Simulation summary

Crystal & Symmetry & Case & Functional & Remark & Result \\
\hline
(101) facet of SiO$_{2}$ in the α-cristobalite phase capped with 4.9 F per nm² & - & Cl atom (bonded to Ta; Cl-Ta 2.23 Å) of intact adsorbed TaCl5, surface coverage 0.61 nm⁻² & r²SCAN on r²SCAN+rVV10 geometries & - & ground-state Bader charge of Cl -0.44 e; Bader charge on Cl in the core-hole state, including the charge of the hole 0.16 e; increase in the adsorbate's Bader electron population with the core hole (an overestimate of the charge transfer) 0.06 \\
Sc(N(CH3)2)3 adsorbed on Al/Sc-terminated Al3Sc(111) precovered with 5.4 C2H5 per nm² & - & supercell area of 2.03 nm² & optB88-vdW//rev-vdW-DF2 & the same calculation in rev-vdW-DF2 missed its lab check on clean surfaces; it binds differently on the clean surface & weakening of adsorption relative to the clean surface (positive if weaker) 1.73 eV \\
amorphous In-Ga oxide (In:Ga = 1:2) & - & In atom (bonded to 6 O; to 5 O without the defect; 3.40 Å from the defect) at an O vacancy holding one H (charge -1; as H on metal; the missing O was bonded to 3 Ga; nearest metals Ga at 2.0 Å, Ga at 2.0 Å, Ga at 2.6 Å, In at 3.2 Å and Ga at 3.3 Å) & r2SCAN & such values missed their lab check, which had only other elements; a learned potential made the glass; metals trap two of the electrons, and in HSE06 such forms are almost never as stable as charge +1 & ¹¹⁵In quadrupole coupling C_Q (eQV_zz/h) -186 MHz; quadrupolar asymmetry parameter η$_{Q}$ 0.47 \\
ZB InP & - & interstitial B atom ($\mathrm{B_{i}}$), net charge +1 e & PBEsol (partly with r²SCAN force constants) + T-matrix & not checked against measurements; the defect's scattering is probably a little low; a charged defect's resonance can depend on the cell's size & lowest-lying phonon scattering resonance frequency, phase-shift derived, sharp or broad 1.3 THz \\
bond-breaking step CHNH* → CH* + NH* on the Al/Cu-terminated (101) slab of θ-CuAl$_{2}$ & - & - & RPBE//rev-vdW-DF2 & not checked against measurements & reaction energy at infinite separation of the adsorbed species -0.30 eV \\
wurtzite ZnO & - & Ag–Al defect pair (AgZn–AlZn), charge +1, C1 symmetry, local vibrational mode: the 3rd highest of 8 & RPBE at r²SCAN's lattice & its lab check passed, but had no case like this & vibrational frequency in the harmonic approximation 679 cm^-1 \\
tetragonal BaTiO3 & P4mm & Rh on Ti's site & HSE06 & the perfect host is probably unstable at 0 K; less sure for a partly filled d or f shell; a charge may not be stable; the carriers may be the host's own; the host's gap is unsure & (3+/2+) level relative to the valence band maximum 0.20 eV \\
amorphous Ga-Zn oxide (Ga:Zn = 1:5) & - & O atom (neighbours Ga at 1.91 Å (which has 4 O), Zn at 1.97 Å (4 O), Zn at 2.03 Å (4 O), Zn at 2.03 Å (4 O)), defect-free, quenched sample 1, 1 eV broadening, energy scale calibrated to ZnO's measured peak & LAK with a full core hole on r²SCAN geometries & such values missed their lab check; a learned potential made the glass & oxygen K-edge XAS onset (0.25 Mb cross-section threshold) 532.62 eV; absorption-weighted mean photon energy ⟨E⟩ at the O K edge from 528 to 548 eV 538.34 eV; energy of the 1st of 3 peaks in the oxygen K-edge X-ray absorption spectrum 535.8 eV; photon energy of O K-edge absorption peak 2 of 3 537.6 eV; photon energy at the 3rd of 3 O K-edge absorption maxima 543.9 eV \\
antimony cluster of 3 atoms on Ru(0001) precovered with a complete H layer in fcc threefold hollows & - & most stable cluster geometry obtained, surface reaction not included & r²SCAN+rVV10 & this method missed its lab check & cluster binding energy per atom with respect to atoms in vacuum (> 0 if bound) 3.30 eV \\
a-In-Ga-O (cation ratio In:Ga = 2:1) & - & In atom (bonded to 6 O; to 5 O without the defect; 3.71 Å from the defect) at an O vacancy holding two H (charge 0; as two H on metals; the missing O was bonded to 2 In and 1 Ga; nearest metals Ga at 1.9 Å, In at 2.0 Å, In at 2.1 Å, In at 3.4 Å and In at 3.8 Å) & LAK on r²SCAN geometries & such values missed their lab check, which had only other elements; a learned potential made the glass; the structure isn't a minimum in HSE06; includes a lasting rearrangement of the glass & ¹¹⁵In quadrupole coupling C_Q (eQV_zz/h) 370 MHz \\
rutile GeO$_{2}$ & P4$_{2}$/mnm, No. 136 & Al–Al defect pair (AlGe–AlGe), charge -1, spin 1/2, about Cs symmetry, nucleus: O with 2 Ge at 1.85 to 1.87 Å and 1 Al at 1.91 Å, 2.67 Å from the atom with the most spin, mean of 2 alike & DD-PBE0 on HSE06 geometries & - & ¹⁷O Fermi contact term -5.18 MHz; ¹⁷O dipolar hyperfine coupling T (A∥ = a$_{iso}$ + 2T) -4.88 MHz; quadrupolar coupling constant χ of oxygen-17 6.89 MHz; N↑ − N↓ in the atom's Voronoi cell 0.025 electrons \\
Al(N(CH3)2)I adsorbed on Al/Cu-terminated η2-CuAl(001) (axes b < c < a) & - & - & RPBE//rev-vdW-DF2 & the same calculation in rev-vdW-DF2 missed its lab check & formation energy w.r.t. Al(s) + CH$_{4}$(g) + NH$_{3}$(g) + HI(g) + H$_{2}$(g) 0.06 eV \\